Calculated properties

1L-MgCl2/1L-MgPSe3; r2SCAN+rVV10 with HSE06 band edges (remark: this method failed a lab check: barrier for holes); hole barrier from the lower sheet into the upper 2.64 eV
1L-PtSSe/1L-SnSb2Te4; r2SCAN+rVV10 with HSE06 band edges (remark: this method failed a lab check: barrier for holes); hole barrier from the lower sheet into the upper 0.880 eV